| Compound | Space group | Case | Method | Remark | Isotropic hf interaction constant a of ⁶⁹Ga [MHz] | Ga-69 dipolar hyperfine constant A_dip (A∥ = A_iso + 2A_dip) [MHz] |
|---|---|---|---|---|---|---|
| beta-gallia | C2/m, #12 | complex formed by fluorine replacing oxygen and iron replacing gallium, charge 0, spin 2, on the O site with 3 Ga at a mean 1.91 Å and the Ga site with 6 O at a mean 2.00 Å, about C1 symmetry, nucleus: Ga with 4 O at 1.82 to 1.87 Å, 3.3 Å from the atom with the most spin | DD-PBE0 on HSE06 geometries | the isotropic part lacks core polarization | 7.40 | 0.61 |
| wurtzite GaN | P63mc | Ca on Ga's site next to Cd on Ga's site, charge -1, spin 1/2, about Cs symmetry, nucleus: Ga with 4 N at 1.90 to 1.96 Å, 3.55 Å from the atom with the most spin, mean of 2 alike | PBEsol on HSE06 geometries | the isotropic part lacks core polarization | -15.2 | 0.19 |
| zinc-blende GaP | F-43m | Cd on Ga's site next to a vacancy of P, charge +1, spin 1/2, about Cs symmetry, nucleus: Ga with 4 P at 2.36 to 2.39 Å, 3.68 Å from the atom with the most spin, mean of 2 alike, the higher in isotropic coupling's size of 2 such | PBEsol on HSE06 geometries | this charge is never the stable one; the isotropic part lacks core polarization | 26.7 | 1.82 |
| bixbyite In2O3 | Ia-3 | Ga on In's site next to interstitial O, charge +1, spin 1/2, on the In site with 6 O at a mean 2.19 Å, about C1 symmetry, nucleus: Ga with 6 O at 1.90 to 2.21 Å, part of the defect, 2.01 Å from the atom with the most spin | PBEsol on HSE06 geometries | the isotropic part lacks core polarization | -37.9 | -0.70 |
| HfZrO4 | Pc | Al on Hf's site next to Ga on Hf's site, polar orthorhombic phase, Hf and Zr in alternate (001) planes, charge -1, spin 1/2, about C1 symmetry, nucleus: Ga with 4 O at 1.90 to 1.96 Å, part of the defect, 2.76 Å from the atom with the most spin | PBEsol on HSE06 geometries | this charge is never the stable one; the isotropic part lacks core polarization | -11.8 | 0.42 |
| gallium monoarsenide | - | complex formed by a gallium antisite on the arsenic site and nitrogen replacing arsenic, charge +1, spin 1/2, about C1 symmetry, nucleus: Ga with 3 Ga at 2.46 to 2.56 Å, part of the defect and with the most spin | HSE | the isotropic part lacks core polarization | -108 | 85.8 |
| alpha-Al2O3 | R-3c | Cl on O's site next to Ga on Al's site, charge +2, spin 1/2, about C1 symmetry, nucleus: Ga with 4 O at 1.80 to 2.11 Å and 1 Cl at 2.33 Å, part of the defect, 2.63 Å from the atom with the most spin | HSE | the isotropic part lacks core polarization | -19.8 | 0.57 |
| monoclinic indium gallium zinc oxide | P2/m, #10 | complex formed by nitrogen replacing oxygen and nitrogen replacing oxygen, Ga and Zn ordered in rows, charge -1, spin 1/2, on the O site with 2 Ga and 2 Zn at a mean 2.03 Å and the O site with 2 Ga and 2 Zn at a mean 2.03 Å, about C1 symmetry, nucleus: Ga with 2 N at 1.87 to 1.94 Å and 2 O at 1.90 to 1.98 Å, 1.94 Å from the atom with the most spin | r2SCAN on HSE06 geometries | the isotropic part lacks core polarization; in a test radical the isotropic part was over 25% off the all-electron value | -101 | -1.93 |